Simulation summary

LiCeSn2 in Cmcm, (001) surface, 6.8 Å film / PBEsol+SOC / surface formation energy: 0.79 J/m2
Pd5AgSn3 in No. 193, (11-20)-oriented surface, 7.9 Å film / HSE12s (remark: doubtful: it includes the strain energy of another functional's geometry) / surface formation energy: 1.19 J/m2
tetragonal Ba2CaReO6, (1 0 0)-oriented surface, 11.8 Å film / PET-OMAD-S (machine-learned potential) / surface formation energy: 0.92 J/m2
LaPdZnGa2 in No. 119, (1 0 0)-oriented surface, 8.7 Å film / HSE12s (remark: doubtful: it includes the strain energy of another functional's geometry) / surface formation energy: 1.17 J/m2
NaGeBiTe3 in No. 156, (11-20)-oriented surface, 10.8 Å film / hybrid DFT (HSE06) / surface formation energy: 0.32 J/m2
WCo2Pt in No. 119, (1 0 0)-oriented surface, 3.7 Å film / DFT (r2SCAN) / surface formation energy: 2.73 J/m2
Cd2STe in No. 26, (0 1 0)-oriented surface, 15.0 Å film / DFT (LDA) (remark: doubtful: it includes the strain energy of another functional's geometry) / surface formation energy: 0.41 J/m2
BaGaSbF in No. 129, (1 0 0)-oriented surface, 9.6 Å film / hybrid DFT (HSE06) (remark: doubtful: it includes the strain energy of another functional's geometry) / surface formation energy: 0.30 J/m2
NbRhNi2 in No. 59, (0 0 1)-oriented surface, 9.2 Å film / DFT (r2SCAN) / surface formation energy: 2.68 J/m2
Sc3Pt2 in No. 164, (10-10)-oriented surface, 15.7 Å film / SevenNet-l3i5 (machine-learned potential) / surface formation energy: 1.18 J/m2
RuIr4 in I4/m, (110) surface, 17.1 Å film / r2SCAN+SOC (remark: doubtful: it includes the strain energy of another functional's geometry) / surface formation energy: 3.40 J/m2
Mg6InBi5 in P-1, (010) surface, 6.5 Å film / hybrid DFT (HSE06) (remark: doubtful: it includes the strain energy of another functional's geometry) / surface formation energy: 0.47 J/m2
TiVMo2N4 in No. 187, (11-20)-oriented surface, 7.0 Å film / r2SCAN+SOC / surface formation energy: 2.80 J/m2
CaRu2C2 in I4/mmm, (100) surface, 5.7 Å film / PET-OMat-S (machine-learned potential) / surface formation energy: 1.25 J/m2
SnGeTe2 in No. 43, (1 0 0)-oriented surface, 6.5 Å film / DFT (r2SCAN) / surface formation energy: 0.41 J/m2
MgSc4Al5 in No. 123, (1 1 0)-oriented surface, 4.5 Å film / DFT (r2SCAN) / surface formation energy: 1.13 J/m2